Calculated properties

BaMgSb (I4/mmm) by HSE => calculated energy gap 0.0 eV
Cs₂MoOF₅ (I4mm), -2.4% (001) biaxial strain by PBEsol0 => calculated energy gap 3.9 eV
In₄NAs₂Sb (I4̄2m), pressurized to 0.5 GPa by mBJ (remark: doubtful: so small a gap may close between the k-points) => calculated energy gap 0.0 eV
PrNiC2 (Amm2) by MS-B86bl => calculated energy gap 0.0 eV
ordered Hf₀.₂₅Zr₀.₇₅Ga (Cm) by HSEsol => calculated energy gap 0.0 eV
FrCsAt₂ (P4/mmm), +1.6% (001) biaxial strain by HLE17 => calculated energy gap 3.9 eV
Y₄Ge₂N (I4/mmm) by HISS => calculated energy gap 0.0 eV
scheelite-type BaMoO4 (I41/a) by WC => calculated energy gap 4.0 eV [expt.: optical gap = 4.3 eV (scheelite, powder, solid-state synthesis at 900 C, crystallite size 154 nm, UV-Vis absorption)]